Crystal & System & Theory & Result \\
\hline
monoclinic LiYO$_2$ & (010)-oriented surface, 6.1 Å thick layer & HSE06@PBE & electron affinity 1.49 eV \\
C1b MnPtSb & neutral vacancy on the Pt sublattice (VPt), 24 atoms/cell & PBEsol & density of states within about 0.4 eV of the Fermi energy 0.340 states/eV per atom; electron spin polarization in an energy window around E$_F$ 53.20 %; M$_{tot}$ per cell 32.17 Bohr magnetons; highest spin moment of any atom 3.838 Bohr magnetons \\